First-principles data

* Ti(CH3)Cp2 adsorbed on Si/Ti-terminated C54-TiSi2(131) (axes a < b < c): rev-vdW-DF2 (remark: an adsorbate's ring lies on the surface, and has nearly left its metal) d(Ti_ads–Si_surf), shortest 2.64 Å, d_min(Ti_ads-Ti_surf) 3.03 Å, d(C_ads–Ti_surf), shortest 2.23 Å, d(H_ads–Ti_surf), shortest 2.04 Å, longest titanium-carbon bond length in the adsorbate 2.55 Å, max. C-C bond length (adsorbate) 1.44 Å